## reactant complex of the gas-phase abstraction Ru(cymene)(chd) + OH → Ru(cyclo[C(CH(CH3)2)CHCHC(CH2)CHCH])(chd) + H2O, doublet; chd: 1,3-cyclohexadiene, cymene: p-cymene
ωB97X-D3(BJ) results
entropy difference ΔS vs. free reactants (298 K, 1 bar): -119.6 J/(mol K)
bond length d_Ru–O of the additional bond between the two reacting species: 1.96 Å
Mayer bond order of the additional Ru–O bond between the two reactants: 0.80
q_Hirshfeld (first reactant fragment): 0.31 e
excess of spin-up over spin-down electrons on the first reactant's atoms: 0.97

## a 4-atom Au cluster on Cu(100), unreacted with the surface
DFT (PBEsol) results
remark: the same calculation in r2SCAN+rVV10 missed its lab check; a larger cell may hold a lower, longer shape
energy of the heaped or upright form less the flat-lying form: 0.98 eV

## second transition state in the aqueous cleavage of the Si-O bond of SiF3-OSi(OH)3 (a cluster model of SiO2) by water (helped by NH4⁺), 3 further explicit waters, etchant at 1 mol/L, associative path; at this point: H transfer
ωB97M-V/SMD//B3LYP-D4 results
Si-O Wiberg bond order (bond to the leaving group): 0.67
central Si atomic charge (IAO): 2.02 e
q_IAO(leaving O): -1.03 e

## [Co(NH3)2(OH)(H2O)3]⁺(aq), octahedral, quartet
ωB97M-V/SMD//B3LYP-D4 with 12 explicit outer waters results
net intrinsic atomic orbital charge of the outer-sphere water molecules: 0.02 e

## non-crystalline Al2O3 with 7.2 surface OH groups per square nanometer, reaction Hacac → acac* + H* (by O-H scission; Hacac = acetylacetone (enol)), 1.11 nm² cell
HSE06-D3(BJ)//r2SCAN+rVV10 results
remark: not checked against measurements; one patch of a glass that a learned potential made; the slab has a lower form
energy change from isolated reactants to adsorbed products, surface annealed: -1.09 eV

## wet-etch step in which F⁻(aq) cleaves the Si-O bond of Si(OH)3-OB(OH)2 (model cluster for borosilicate glass), 3 further explicit waters, etchant at 1 mol/L, associative path
r2SCAN-D4/SMD//B3LYP-D4 results
remark: this method missed its lab check
ΔG‡ at 25 °C (maximum rise in G from the reactants or any prior minimum): 39.0 kJ mol⁻¹
log10 k (Eyring, per bond, k in s⁻¹, 25 °C, 1 M etchant): 6.0

## wurtzite-structure GaN containing 16.7 at.% zinc and 16.7 at.% titanium relative to total cations, stress-free, one quasi-random Ga32Zn8Ti8N48 cell, single domain
DFT-LDA results
remark: not checked against measurements
piezoelectric stress constant e33: 1.05 C/m²
piezoelectric stress constant e31: -0.46 C/m²
piezoelectric stress constant e15: -0.24 C/m²
thin-film piezoelectric stress constant e31,f (clamped): -0.85 C/m²

## the reactant complex of the gas-phase ligand exchange MoCl5 + AlH(CH3)2 → MoHCl4 + Al(CH3)2Cl, doublet
PW6B95-D3(BJ)//ωB97X-D3(BJ) results
remark: not checked against measurements
ΔH(298 K) relative to separated reactants: -46.8 kJ mol⁻¹